Simulation summary

tetragonal rubidium tetrachlorozincate (space group #139) / GGA-PBEsol / bulk modulus B_0 22 GPa
rhombohedral BaCu2Ni (space group #160) / GGA-PBEsol / bulk modulus B_0 65 GPa
monoclinic Li2In2TeSe3 (space group #5) / GGA-PBEsol / bulk modulus B_0 31 GPa
L12 NbIr3 / r2SCAN meta-GGA / bulk modulus B_0 340 GPa
monoclinic Ag2Al2S3O (space group #7) / GGA-PBEsol / bulk modulus B_0 59 GPa
tetragonal SrCa3Ni4C4 (space group #121) / GGA-PBEsol / bulk modulus B_0 99 GPa
tetragonal Y3PdCu2 (space group #123) / HSE06 hybrid DFT / bulk modulus B_0 75 GPa
monoclinic Cs3KRb2Au3Br3 (space group #8) / PET-MAD-S 1.6 (machine-learned potential) / bulk modulus B_0 11 GPa
tetragonal Pd5Ni (space group #123) / SevenNet-0 (machine-learned potential) / bulk modulus B_0 168 GPa
GaB2P2Sb (space group P3m1) / HSE06 hybrid DFT / bulk modulus B_0 112 GPa
tetragonal Ti5GaAl4 (space group #123) / GGA-PBEsol / bulk modulus B_0 122 GPa
cubic BeMg3S4 (space group #215) / PET-OMat-S+D3(BJ) (machine-learned potential) / bulk modulus B_0 68 GPa
tetragonal ZrNbGa2Sb2 (space group #99) / GGA-PBEsol / bulk modulus B_0 112 GPa
tetragonal ScRhPt2 (space group #123) / PET-OMat-S (machine-learned potential) / bulk modulus B_0 194 GPa
trigonal NaLiBe2As2 (space group #164) / r2SCAN meta-GGA / bulk modulus B_0 49 GPa
Sc3Ru2Zn (space group P4/mmm) / GGA-PBEsol / bulk modulus B_0 118 GPa
monoclinic NaGaGeSe2S2 (space group #5) / PET-OMAD-S (machine-learned potential) / bulk modulus B_0 23 GPa
tetragonal TaAgAl (space group #107) / HSE06 hybrid DFT / bulk modulus B_0 139 GPa
hexagonal Al3PAs2 (space group #186) / PET-OMAD-S+D3(BJ) (machine-learned potential) / bulk modulus B_0 78 GPa
Ca4AsTe2Cl (space group I4/mmm) / GGA-PBEsol / bulk modulus B_0 38 GPa
rhombohedral AuRhTe2 (space group #166) / GGA-PBEsol / bulk modulus B_0 80 GPa
tetragonal Sc3AgGa2 (space group #123) / PET-OMAD-S (machine-learned potential) / bulk modulus B_0 82 GPa
triclinic MgGaAlS2Te2 (space group #1) / GGA-PBEsol / bulk modulus B_0 34 GPa
tetragonal La4SnSeS2 (space group #119) / PET-OMat-S (machine-learned potential) / bulk modulus B_0 64 GPa
tetragonal Co4Pt5 (space group #139) / EAM (force field) / bulk modulus B_0 249 GPa
GaAlBSb3 (space group Imm2) / PET-MAD-S 1.6 (machine-learned potential) / bulk modulus B_0 63 GPa
monoclinic YScIn2N4 (space group #10) / GGA-PBEsol / bulk modulus B_0 183 GPa
hexagonal Ti3ZnN2 (space group #194) / PET-MAD-S 1.6 (machine-learned potential) / bulk modulus B_0 161 GPa
Lu2Si2O7 (space group C2/m) / GGA-PBEsol / bulk modulus B_0 154 GPa
Rb2PbCd2S4 (space group C2/m) / GGA-PBEsol / bulk modulus B_0 28 GPa
tetragonal TiPt4Al3 (space group #123) / PET-OMat-S (machine-learned potential) / bulk modulus B_0 181 GPa
cubic Ca3PBr3 (space group #221) / GGA-PBEsol / bulk modulus B_0 40 GPa